DFT results

Cr₃PtN (space group Pm-3m), +3.6% biaxial strain in the (111) plane; PBE; N(E) within ~0.2 eV of EF 1.295 states/eV per atom; spin polarization ratio near the Fermi energy 1.70 %; maximum atom-resolved spin moment 0.676 Bohr magnetons; ΔE vs. the undeformed cell 38.41 meV per atom; average in-plane stress (σxx + σyy)/2 (tensile > 0) 14.08 GPa
PbGe (space group F-43m), +1.6% uniaxial strain along [111]; r2SCAN+rVV10; N(E) within ~0.2 eV of EF 0.144 states/eV per atom; ΔE vs. the undeformed cell 1.839 meV per atom; σ (uniaxial, tension positive) 1.172 GPa
NbWS₄ (space group Cm), +3.6% shear strain between [001] and [010]; rev-vdW-DF2; N(E) within ~0.2 eV of EF 0.460 states/eV per atom
AlBNAs (space group Pmm2), on the lattice of AlBNP; PBE+D3(BJ); N(E) within ~0.2 eV of EF 0.179 states/eV per atom